We ran r2SCAN+U on a neutral vacancy on the O sublattice (VO) in Bi17O34W3 (P1) and found that its change in total cell magnetization due to one vacancy is 0.00 Bohr magnetons. We ran r2SCAN on K2Pt (I4/mcm) and found that its theoretical density is 4.76 g cm⁻³, its E_coh is 2.47 eV/atom and its total DOS at the Fermi energy is 0.42 per eV per atom. We ran the study of a defect (r2SCAN, along one configuration coordinate) on K on the Ba site (KBa) in BaPbSe2 (Fd-3m) and found that its acceptor-related photoluminescence bandwidth (room temperature) is 0.37 eV and its Huang–Rhys parameter S of the defect center is 31.3. When the Ba2O5Sc2(100) surface (Pbam) is calculated with r2SCAN, the surface energy σ is 0.94 J/m².